Q: What does TM give for ordered MnSe0.2Te0.8 in I-4m2 (on the lattice of Cd5SeTe4)?
A: The net moment is 2.50 μB per atom.

Task: estimate the PET-OMat-S+D3(BJ) (machine-learned potential) result for C5H8Cl8Nb2O5 in P2_1/c.
Answer: bulk modulus 9 GPa

Task: estimate the GGA-PBEsol result for GaSeS in Pmna (remark: doubtful: it relaxed to a cell whose proportions differ from the given one's by over 8%).
Answer: mean electron mass 0.44 electron masses

Task: estimate the GGA-PBEsol result for AgCd2GaTe4 in I-42m.
Answer: energy of formation -0.30 eV per atom

Q: What does PBEsol+DMFT give for NiTa7 in I4/mmm?
A: The largest lasting moment of a d shell in the paramagnet is 0.042 μB, the largest instantaneous moment of a d shell is 1.083 μB and the mass enhancement of the quasiparticles is 1.025.

Q: What does MACE-MPA-0 (machine-learned potential) give for AgBiSb2Te4 in Pmmm?
A: The volume is 31.1 Å³ per atom.

Task: estimate the HSE result for PtSnY in F-43m.
Answer: density of states within about 0.2 eV of the Fermi level 0.808 states/eV per atom, mean Fermi velocity 4.037 10⁵ m/s, shear modulus (Hill average) 34.76 GPa, Young's modulus (Hill average) 93.61 GPa, elastic constant C11 165.9 GPa and elastic constant C12 69.50 GPa

Task: estimate the GGA-PBEsol result for CHfTi2 in P6_3/mmc.
Answer: volume 14.9 Å³ per atom

Q: What does r²SCAN give for AsFe3 in P6_3/mmc?
A: The net moment is 2.04 μB per atom.

Task: estimate the r2SCAN+rVV10 result for O4Sn3Zn in P4mm.
Answer: density 5.937 g/cm³, mean distance to the nearest neighbour 2.132 Å, lattice constant a 3.822 Å, lattice constant c 18.59 Å and mean distance from the Zn site to its 4 nearest neighbours 1.988 Å

Task: estimate the rev-vdW-DF2 result for TiMoSeTe3 in P-6m2.
Answer: energy of formation -0.53 eV per atom

Task: estimate the SevenNet-0 (machine-learned potential) result for Ca2InGaN2 in P4mm.
Answer: lowest optical phonon at the zone centre (negative if imaginary) 74.34 cm⁻¹